ordered Sn0.5Ge0.5O2(001) surface (P21/c, No. 14) (7.6 Å thin film) was studied in LDA (remark: doubtful: it includes the strain energy of another functional's geometry), where its surface energy per unit area equals 1.9 J/m2. Within GGA-PBE, ordered CuCl0.5Br0.5(010) surface (Pmc21, No. 26) (19.9 Å thin film) (remark: doubtful: it includes the strain energy of another functional's geometry) is found to have a surface energy per unit area of -0.2 J/m2. The (100) surface of Al3PSb2 (Imm2) (6.3 Å film) was studied in PET-OMAD-S+D3(BJ) (machine-learned potential), where its surface energy per unit area equals 1.0 J/m2. Within HSE06@PBE, ordered MoS1.5Te0.5 (Cm, No. 8) is found to have a calculated Eg of 1.3 eV. HfSiO4(110) surface (F-43m, No. 216) (8.8 Å thin film) was studied in GGA-PBE, where its CBM depth below vacuum equals 5.2 eV. Within GGA-PBEsol, Al4Cu5Ir (C2/m, No. 12) is found to have a formation enthalpy of -0.2 eV/atom. An I_Se center (next to 2 Sn and 1 Ti) in a sheet of SnTiZrSe6 (doped with 5.56% iodine) was studied in GGA-PBEsol (remark: doubtful), where its E_vac − EF equals 5.4 eV. ordered Mg0.5Zn0.5O(10-10) surface (R-3m, No. 166) (4.4 Å thin film) was studied in HSE06@PBE, where its valence band maximum below the vacuum level equals 5.6 eV.